DFT results

| compound | symmetry | system | method | remark | result |
|---|---|---|---|---|---|
| HgBeS2 | Cm | -0.75% isotropic strain within the (001) plane | PBEsol | - | atomic volume 19 Å³/atom |
| AgCa2 | I4/mmm | - | BEEF-vdW | - | atomic volume 32 Å³/atom |
| β-strontium disilicide | - | - | r²SCAN | - | bulk resistivity at room temperature 32 μΩ·cm |
| Cd4MgSe2Te3 | R3m | - | r2SCAN+rVV10 | doubtful: it includes the strain energy of another functional's geometry | enthalpy of formation -0.7 eV per atom |
| Al2CuSe3I | Cm | P = 8 GPa | PBEsol | doubtful | static k value 9 |
| ZnCdO2 | P3m1 | - | PBEsol | - | atomic volume 14 Å³/atom |
| tetragonal perovskite strontium zirconium trioxide | - | - | r2SCAN+D3(BJ)-ATM | - | theoretical energy gap 4.3 eV |
| Pt9TiHf2 | P-3m1 | - | HSE06 | - | atomic volume 16 Å³/atom |